Simulation summary

When the CaB2C2(100) surface in I4/mcm, #140 (film thickness 5.3 Å) is calculated with revTPSS, the electron affinity is 2.77 eV.

When the AuSnInSe3(010) surface in Cmcm, #63 (film thickness 13.9 Å) is calculated with DFT (LDA), the electron affinity is 4.06 eV.

When the RbUAuSe3(110) surface in Cmcm, #63 (film thickness 4.0 Å) is calculated with DFT (PBEsol), the electron affinity is 3.46 eV.

When a neutral Te antisite on the Se site in a sheet of Te2As2Se (simulation box of 60 atoms) is calculated with DFT (r2SCAN), the electron affinity is 4.06 eV.

When the Cd5OS4(100) surface in I-4m2, #119 (film thickness 8.1 Å) is calculated with DFT (r2SCAN) (remark: doubtful: the cells may differ in a second way, such as a distortion that only some of them made, so their differences needn't come from the stated change), the electron affinity is 4.44 eV.

When the RhNbO4(001) surface in P2/c, #13 (film thickness 12.8 Å) is calculated with HISS, the electron affinity is 4.84 eV.

When the Ba2SrGe6(100) surface in Immm, #71 (film thickness 4.7 Å) is calculated with hybrid DFT (HSE06) (remark: doubtful: this k-mesh is coarse for a metal), the electron affinity is 2.10 eV.

When the Pb5S2SeTe2(010) surface in C2/m, #12 (film thickness 8.7 Å) is calculated with DFT (LDA), the electron affinity is 3.72 eV.

We ran hybrid DFT (HSE06) on the K2Se5(110) surface in C2/m, #12 (film thickness 12.3 Å) and found that its electron affinity is 1.84 eV.

We ran DFT (r2SCAN) on Ta substituting for Zr in a sheet of ZrTiI4 (1 in 6) and found that its electron affinity is 3.63 eV.

When the HgZn3STe3(11-20) surface in P3m1, #156 (film thickness 4.2 Å) is calculated with HSE12s, the electron affinity is 2.98 eV.

When a sheet of TaGaOCl4 in C2 (3 layers) is calculated with r2SCAN+rVV10, the electron affinity is 5.13 eV.

When the CdSnAsSb(11-20) surface in R3m, #160 (film thickness 4.4 Å) is calculated with MS-PBEl, the electron affinity is 4.08 eV.

We ran DFT (PBEsol) on the RuCoPbO6(11-20) surface in P312, #149 (film thickness 5.0 Å) and found that its electron affinity is 5.47 eV.

We ran hybrid DFT (HSE06) on the CaGaI3(110) surface in C2/m, #12 (film thickness 19.4 Å) and found that its electron affinity is 2.50 eV.

When the Ti2N2O(010) surface in Cmc21, #36 (film thickness 9.0 Å) is calculated with DFT (r2SCAN), the electron affinity is 2.50 eV.

When the MgCd2S3(10-10) surface in P-3m1, #164 (film thickness 9.8 Å) is calculated with hybrid DFT (HSE06), the electron affinity is 4.19 eV.

We ran DFT (PBEsol) on the In3GaP3Sb(010) surface in Amm2, #38 (film thickness 20.9 Å) and found that its electron affinity is 4.38 eV.

We ran WC on a 2D sheet of GaBNP and found that its electron affinity is 4.06 eV.

We ran optPBE-vdW on the (010) surface of Sr2Cu2HfSe5 in C2/m (4.0 Å film) and found that its electron affinity is 3.41 eV.

We ran r2SCAN+D3(BJ) on a 2D sheet of W4MoS7Se3 in Cm, #8 (2 monolayers) (remark: doubtful) and found that its electron affinity is 4.22 eV.

We ran DFT (r2SCAN) on the BaZnTiSe4(100) surface in P4/nbm, #125 (film thickness 16.3 Å) and found that its electron affinity is 4.13 eV.

We ran HSE12 on a sheet of ScOI and found that its electron affinity is 3.08 eV.

When the (100) surface of Mg2Cd3S5 in I-4m2 (6.1 Å film) is calculated with hybrid DFT (HSE06), the electron affinity is 3.41 eV.